[ωB97M-V//ωB97X-D3(BJ)] the gas-phase dissociation Se(CF3)Cl⁺ → Se(CF3)⁺ + Cl (remark: not checked against measurements): D(0 K) = 2.92 eV
[RPBE//rev-vdW-DF2] CH3CH2C* → CH3CHC* + H* on the Al-terminated Al3Ta(110) surface: activation barrier relative to the adsorbed reactant = 1.31 eV
[rev-vdW-DF2//r²SCAN+rVV10] SF4 on am-Al2O3 with a surface OH concentration of 7.2×10¹⁴ cm⁻², intact molecule, surface coverage 0.90 nm^-2 (remark: not checked against measurements; partly dissociated, with a bond stretched by over 18%; one small patch, and a learned potential made the glass; the surface is metastable, as it has a lower form; at best metastable, as a reacted form is lower in r2SCAN+rVV10): adsorption energy (negative if bound) = -0.78 eV
[r²SCAN with semicore states] a-InGaZnO (In:Ga:Zn = 4:1:1), O atom (bonded to 3 In at 2.06 to 2.09 Å), melt-quench model no. 3, without defects (remark: such values missed their lab check; a learned potential made the glass): C_Q (e²qQ/h) of ¹⁷O = 5.11 MHz